a-InGaZnO4 at a low density of 5.24 g/cm³, Ga atom (bonded to 4 O; 2.33 Å from the defect) at interstitial H (charge -1; as a hydroxyl; nearest metals Ga at 2.3 Å, Zn at 2.6 Å, Ga at 2.7 Å, Ga at 3.0 Å and In at 3.6 Å) by r²SCAN (remark: not checked against measurements; a learned potential made the glass; metals trap two of the electrons, and in HSE06 such forms are almost never as stable as charge +1; without the cell's charged background, about 0.2 eV higher per unit of positive charge; with the core hole its sign may differ) -> initial-state Ga 1s binding-energy shift (relative to its element's mean in the defect-free film) 0.17 eV, initial-state Ga 1s binding-energy shift (relative to the same atom without the defect) 0.31 eV